At the rev-vdW-DF2 level, the band of the rock of CH3 bonded to Si (the highest in wavenumber of 3 such; 3 modes per cell) at the reacting site after the step Si-H* + SiMe3(NMe2) → Si-SiMe3* + HNMe2 on Si(110) with a full monolayer of H in on-top sites (cell area 1.3 nm²) (remark: not checked against measurements; the product may have lower forms) shows an infrared intensity (per cell, field normal to the surface) of 75 km/mol.

According to r²SCAN+rVV10, the band of the bend of OH bonded to Si (mixed with the Si-O stretch of OH bonded to Si; one mode per cell) at the reacting site before the step O-SiH3* + H2O → O-SiH2(OH)* + H2 (earlier: SiH3(NiPr2) binds at O-H and loses NiPr2 as HNiPr2) on α-cristobalite SiO2(101) slab bearing 4.9 single silanols (≡Si-OH) per square nanometer of surface (cell area 1.6 nm²) (remark: not checked against measurements) has an infrared intensity (per cell, field normal to the surface) of 59 km/mol.